Calculated properties

LaRh2PdB in P4/mmm / r²SCAN / nearest neighbours (Rh–B): 2.14 Å / nearest neighbours (Pd–B): 2.16 Å / nearest neighbours (La–Pd): 3.02 Å
Co3RhSe8 in C2/m / r2SCAN+rVV10 / nearest neighbours (Co–Se): 2.36 Å / nearest neighbours (Rh–Se): 2.45 Å
NiPtO4 in Cmmm / r2SCAN+U / nearest neighbours (Pt–O): 1.90 Å / nearest neighbours (Ni–O): 1.97 Å
Y3Au2Ga7 in Cmmm / r²SCAN / nearest neighbours (Ga–Ga): 2.44 Å / nearest neighbours (Au–Ga): 2.48 Å / nearest neighbours (Y–Ga): 2.97 Å
Ti4InAlC2 in P-6m2 / r²SCAN / nearest neighbours (Ti–C): 2.10 Å / nearest neighbours (Ti–Al): 2.89 Å / nearest neighbours (Ti–In): 3.02 Å
Fr2SnS4 in C2/m / r2SCAN+rVV10 / nearest neighbours (S–S): 2.08 Å / nearest neighbours (Sn–S): 2.32 Å / nearest neighbours (Fr–S): 3.52 Å
C10H10N4 in P-1 / r2SCAN+rVV10 / nearest neighbours (H–N): 1.02 Å / nearest neighbours (C–H): 1.08 Å / nearest neighbours (C–N): 1.33 Å / nearest neighbours (C–C): 1.38 Å
Nb3W3Mo2 in Immm / r²SCAN / nearest neighbours (Nb–Mo): 2.76 Å / nearest neighbours (W–Mo): 2.76 Å / nearest neighbours (W–W): 2.78 Å / nearest neighbours (Nb–Nb): 2.79 Å
Y6Ir5 in Immm / r²SCAN / nearest neighbours (Y–Ir): 2.94 Å
InSnVCl6 in P312 / r2SCAN+U+rVV10 / nearest neighbours (V–Cl): 2.41 Å / nearest neighbours (Sn–Cl): 2.80 Å / nearest neighbours (In–Cl): 3.10 Å
Ti5Ir4Cu in P4/mmm / r²SCAN / nearest neighbours (Ti–Cu): 2.66 Å / nearest neighbours (Ti–Ir): 2.67 Å
La2Pd2Si3 in Cmcm / r²SCAN / nearest neighbours (Si–Si): 2.39 Å / nearest neighbours (Pd–Si): 2.56 Å / nearest neighbours (La–Si): 3.09 Å